First-principles data

[r²SCAN+D4] Al5NAs4 (space group Cm, monoclinic) (remark: doubtful): direction-averaged hole mass mh (harmonic mean) = 0.454 m₀
[LDA (VWN)] HfSHBr (space group R3m, rhombohedral): direction-averaged hole mass mh (harmonic mean) = 0.875 m₀
[r²SCAN+D3(BJ)] Al2S2Se (space group C2/m, monoclinic): direction-averaged hole mass mh (harmonic mean) = 0.654 m₀, Hill-averaged shear modulus GH = 19.78 GPa, isotropic Young's modulus in the Voigt–Reuss–Hill (VRH) scheme = 50.09 GPa, isotropic Poisson ratio (VRH) = 0.266
[DFT (PBEsol)] Al2BPAs2 (space group P3m1): direction-averaged hole mass mh (harmonic mean) = 0.241 m₀, Hill-averaged shear modulus GH = 45.94 GPa, isotropic Young's modulus in the Voigt–Reuss–Hill (VRH) scheme = 116.8 GPa, elastic stiffness coefficient c11 = 138.4 GPa, elastic stiffness coefficient c12 = 50.77 GPa